Simulation summary

Q: What does DFT (PBEsol) give for defect chalcopyrite Al2ZnTe4?
A: The a is 5.966 Å, the cell length c is 11.79 Å, the density ρ is 4.986 g/cm³, the mean nearest-neighbor separation is 2.638 Å and the average bond length from Al to its 4 closest atoms is 2.637 Å.
Experiment gives it a = 5.904, c = 12.05 Å (defect chalcopyrite, 298 K, structure assignment uncertain) and a density of 4.95 g/cm³ (defect chalcopyrite, structure uncertain).

Q: What does DFT (PBEsol) give for SnSi5 (I-4m2)?
A: The C33 is 133.3 GPa, the C44 is 60.46 GPa, the Poisson's ratio (Hill) is 0.242, the empirically predicted hardness HV is 7.699 GPa, the longitudinal wave speed cL in a polycrystal is 6.803 km/s and the polycrystalline shear wave velocity is 3.970 km/s.

Q: What does DFT (PBEsol) give for HfTiGe2 (hafnium titanium germanide) (P4/mmm, #123)?
A: The formation enthalpy is -0.56 eV/atom.

Task: estimate the non-SCC DFTB (tight binding) result for low quartz (SiO2).
Answer: E − E_rutile -164.2 meV/atom

Q: What does GW (G0W0 from PBE) give for Sr2ZnN2 (strontium zinc nitride) (I4/mmm, #139)?
A: The calculated minimum vertical band gap is 1.679 eV.

Task: estimate the HSE06@PBE result for antifluorite Li2Te (Fm-3m, #225).
Answer: calculated minimum vertical band gap 4.035 eV

Task: estimate the PET-OMAD-S (machine-learned potential) result for CaAl2Si2-type Mg2BaAs2.
Answer: atomic volume 26.5 Å3/atom

Q: What does DFT (PBE) give for fluorite-type Sn2Pt (+1.5% uniaxial deformation along [111])?
A: The calculated VBM–CBM gap is 0.00 eV.